Calculated properties

a (101)-oriented LiCuBeSnS4 surface (I-4) was studied in r2SCAN, where its specific surface energy equals 0.6 J/m2.
The (113) face of (CO2)(SO2F2) (P-421m) was studied in r2SCAN+rVV10, where its specific surface energy equals 0.1 J/m2.
Within r2SCAN, a (013)-oriented Pt2Zn surface (Pnma) is found to have a specific surface energy of 1.6 J/m2.
a (210)-oriented FeB-type HfSi surface was studied in r2SCAN, where its specific surface energy equals 1.6 J/m2.
Within r2SCAN, a (113)-oriented Re2GaAlSi2 surface (Pmma) is found to have a specific surface energy of 2.4 J/m2.
Within r2SCAN+rVV10, a (01-17)-oriented Sr4Cd2As2Se3 surface (P-3m1) is found to have a specific surface energy of 0.6 J/m2.
The (10-14) surface of Ba4CuZn3Si19 (R3c) was studied in r2SCAN, where its specific surface energy equals 0.9 J/m2.
Within r2SCAN+rVV10, a (011)-oriented W3Te2Se4 surface (Cm) is found to have a specific surface energy of 0.9 J/m2.
Within r2SCAN+rVV10, a (0001)-oriented CsPt3In4Ga2 surface (P3m1) (alternative termination) is found to have a specific surface energy of 0.5 J/m2.
The (011) surface of Pt3Si (Pnma) was studied in r2SCAN, where its specific surface energy equals 1.5 J/m2.
a (011)-oriented NiIr surface (Pnma) was studied in r2SCAN, where its specific surface energy equals 2.3 J/m2.
Within r2SCAN, a (310)-oriented FeGa5 surface (I4/mcm) is found to have a specific surface energy of 0.9 J/m2.
The (010) surface of LiMnPO4 (Pnma) was studied in r2SCAN+U, where its specific surface energy equals 0.8 J/m2.
Within r2SCAN, the (130) surface of ScHf2ZrN5 (Cmcm) is found to have a specific surface energy of 1.7 J/m2.
The (011) surface of Hf3BO (Pnma) was studied in r2SCAN, where its specific surface energy equals 2.3 J/m2.
a (10-13)-oriented Sc4Ta2B6N3 surface (P-3m1) was studied in r2SCAN, where its specific surface energy equals 2.4 J/m2.
Within r2SCAN, the (211) surface of MnAuHg (I4mm) is found to have a specific surface energy of 0.9 J/m2.
Within r2SCAN+rVV10, a (40-1)-oriented TeSe4 surface (Cc) (remark: may be polar) is found to have a specific surface energy of 0.2 J/m2.
The (111) surface of MnTaN2 (Cmcm) was studied in r2SCAN+rVV10, where its specific surface energy equals 2.7 J/m2.
Within r2SCAN, a (331)-oriented ZrPtSi surface (F-43m) (remark: may be polar) is found to have a specific surface energy of 2.1 J/m2.
Within r2SCAN, a (40-3)-oriented CdBe3Se4 surface (P21) is found to have a specific surface energy of 0.4 J/m2.
Within r2SCAN, a (10-10)-oriented Rh3Zn4 surface (R-3) is found to have a specific surface energy of 1.8 J/m2.
a (12-32)-oriented Tb3Au3GeSb3 surface (R3c) was studied in r2SCAN, where its specific surface energy equals 0.9 J/m2.
Within r2SCAN, the (11-4) surface of Ba2Ca3Si2N6 (C2/m) is found to have a specific surface energy of 0.8 J/m2.
Within r2SCAN, a (0001)-oriented ScZr2TlB5 surface (R-3m) is found to have a specific surface energy of 0.5 J/m2.
Within r2SCAN, a (010)-oriented MgZn2Be3S6 surface (Pna21) is found to have a specific surface energy of 0.5 J/m2.
Within r2SCAN, the (101) surface of NbGa3 (I4/mmm) is found to have a specific surface energy of 1.5 J/m2.
a (211)-oriented Na2ZnGeTe4 surface (I-4) was studied in r2SCAN, where its specific surface energy equals 0.3 J/m2.
Within r2SCAN+rVV10, a (10-13)-oriented BaW3N6 surface (P63/mcm) (remark: perhaps lowered by a distortion) is found to have a specific surface energy of 0.7 J/m2.
Within r2SCAN+D4, a (001)-oriented Sc4Se3SCl4 surface (Pm) is found to have a specific surface energy of 0.1 J/m2.
Within r2SCAN, the (110) surface of BiTh2TaO8 (I-42m) (remark: perhaps lowered by a distortion) is found to have a specific surface energy of 1.0 J/m2.
a (100)-oriented CsBeNbSe4 surface (I-4) was studied in r2SCAN, where its specific surface energy equals 0.1 J/m2.